Computed values

Task: estimate the r²SCAN result for Cu2TeS3 [Cc].
Answer: magnetic moment per atom 0.00 μ_B/atom

Task: estimate the r2SCAN+rVV10 result for LiMoS2 [P-1].
Answer: magnetic moment per atom 0.00 μ_B/atom

Task: estimate the r2SCAN+U+rVV10 result for LiTiCl3 [No. 22].
Answer: magnetic moment per atom 0.00 μ_B/atom

Q: What does r2SCAN+U give for Co2(AsO4)Cl [No. 11]?
A: The magnetic moment per atom is 0.00 μ_B/atom.

Task: estimate the r²SCAN result for YIr2PtGa2 [No. 65].
Answer: magnetic moment per atom 0.00 μ_B/atom

Q: What does GGA-PBE give for 9R perovskite barium metasilicate?
A: The magnetic moment per atom is 0.00 μ_B/atom.

Task: estimate the r2SCAN+rVV10 result for magnesium tetraboride [No. 62].
Answer: magnetic moment per atom 0.00 μ_B/atom

Q: What does GGA-PBE give for Ca2BeF6 [C2/c]?
A: The magnetic moment per atom is 0.00 μ_B/atom.

Task: estimate the r2SCAN+rVV10 result for CsGaBr3 [No. 225].
Answer: magnetic moment per atom 0.00 μ_B/atom

Task: estimate the r²SCAN result for BiReO4(TeO3) [P21].
Answer: magnetic moment per atom 0.00 μ_B/atom

Q: What does r²SCAN give for lithium zinc thiophosphate [No. 82]?
A: The magnetic moment per atom is 0.00 μ_B/atom.

Q: What does r²SCAN give for LuPdCuIn [No. 129]?
A: The magnetic moment per atom is 0.00 μ_B/atom.

Task: estimate the r²SCAN result for Th5Sn4 [P63/mcm].
Answer: magnetic moment per atom 0.00 μ_B/atom

Task: estimate the r2SCAN+U result for Ba2CrOsO6 [No. 164].
Answer: magnetic moment per atom 0.00 μ_B/atom

Q: What does r2SCAN+rVV10 give for Cs4ZnSbCl3 [No. 156]?
A: The magnetic moment per atom is 0.00 μ_B/atom.

Task: estimate the r²SCAN result for LiAuGeO4 [No. 74].
Answer: magnetic moment per atom 0.00 μ_B/atom